Within TASK, an O vacancy close to the o-HfO2(100)/a-Al2O3 heterointerface (distance to interface 2 = 0.1 Å, in a-Al2O3, nearest neighbors 2 × Al, 2 × Hf) (remark: one site in one model; the same calculation in HSE06 missed its lab check) is found to have an Et − EV (0/-1, o-HfO2) of 4.96 eV and an Et − EV (-1/-2, o-HfO2) of 5.37 eV. Within hybrid DFT (HSE06), H interstitial near the o-HfO2(100)/a-SiO2 interface (depth of 1.0 Å in amorphous SiO2 from interface 2, 1 O neighbor(s) in charge state +1, 1 Hf and 1 Si neighbor(s) in charge state -1) (remark: one site in one model; this method missed its lab check) is found to have an Et − EV (+1/-1, o-HfO2) of 4.54 eV, an EC − ε(+1/-1) for orthorhombic HfO2 of 1.49 eV, a (+1/-1) charge transition level above the VBM of amorphous SiO2 of 4.98 eV and a thermodynamic transition level (+1/-1), energy below the conduction band minimum of amorphous SiO2 of 2.49 eV.